First-principles data

| Compound | Space group | System | Theory | Remark | Result |
|---|---|---|---|---|---|
| monoclinic Hf2WO6 | C2, no. 5 | - | PET-OMat-S (machine-learned potential) | - | V/N 22.5 A^3/atom |
| monoclinic aluminum selenide (Al2Se3) | Cc, no. 9 | -2% biaxial strain in the (001) plane | PBEsol+D3(BJ) | - | total energy per atom referenced to zero strain 5.921 meV per atom; average in-plane stress (σ_xx + σ_yy)/2 (tensile > 0) -2.117 GPa |
| Ta2Li | P21/m | at 5 GPa | LDA | - | V/N 15.8 A^3/atom |
| triclinic NiO2F2 | P-1, no. 2 | - | r2SCAN+rVV10 | - | b-axis lattice constant 4.884 Å; c 5.289 Å; mass density 3.973 g/cm³; average distance from each atom to its closest neighbor 1.602 Å; smallest first-neighbour distance of fluorine 1.818 Å; longest F bond length in the first coordination shell 1.950 Å |
| tetragonal Sn2Mo | I4/mcm, no. 140 | - | PBEsol | - | C33 261.0 GPa; C44 79.49 GPa; ν_VRH 0.237; longitudinal wave speed c_L in a polycrystal 5.163 km/s; S-wave velocity of the polycrystalline material 3.032 km/s; Θ_D (elastic) 366.6 K |
| tetragonal Ga2InP2As | I-4m2, no. 119 | - | PBEsol | - | C13 53.90 GPa; C33 112.6 GPa; C44 53.46 GPa; ν_VRH 0.260; theoretical Vickers hardness (H_v, empirical model) 6.271 GPa; longitudinal wave speed c_L in a polycrystal 5.176 km/s |
| 1T-tantalum diselenide | P-3m1, no. 164 | +2% uniaxial strain along [1-100] | HSE06+D3(BJ) | without LO-TO splitting | highest Γ-point phonon frequency 285 1/cm |
| rhombohedral AlW3Nb2 | R-3m, no. 166 | on the lattice of Nb2V3Al | WC | - | density of electronic states g(E) within roughly 0.2 eV on either side of the Fermi level 0.455 states/eV per atom |
| rhombohedral AlGaIn2P4 | R3m, no. 160 | on the lattice of In2GaAlAs4 | r2SCAN | - | average distance from each atom to its closest neighbor 2.494 Å; ⟨d⟩ from the P site to its 4 NNs 2.553 Å |
| hexagonal Ga4Sc3Si2 | P-62m, no. 189 | - | PET-MAD-S 1.6 (machine-learned potential) | - | lowest ω_opt(Γ) (< 0 if imaginary) 84.26 1/cm |
| hexagonal TiSi2C3 | P6_3mc, no. 186 | +1% uniaxial strain along [0001] | PBEsol | without LO-TO splitting | highest Γ-point phonon frequency 840 1/cm |
| CsIF6 | R-3 | -2% biaxial strain in the (10-10) plane | PET-MAD-S 1.6 (machine-learned potential) | - | total energy per atom referenced to zero strain 1.653 meV per atom; average in-plane stress (σ_xx + σ_yy)/2 (tensile > 0) -0.747 GPa |
| monoclinic GaIn3Te2S2 | Cm, no. 8 | - | rVV10 | doubtful: the gap is so narrow that the bands may be inverted | m_h* (harmonic average over directions) 0.317 mₑ |
| triclinic TiSnSiGeO7 | P1, no. 1 | on the lattice of SnHfSiGeO7 | MACE-MPA-0 (machine-learned potential) | without LO-TO splitting | highest Γ-point phonon frequency 849 1/cm |
| rhombohedral AlBiF6 | R-3, no. 148 | at 8 GPa | r2SCAN | without LO-TO splitting | highest Γ-point phonon frequency 612 1/cm |
| KRb3Zn2Se4 | Cm | - | r2SCAN0+SOC | - | calculated E_gap 3.98 eV |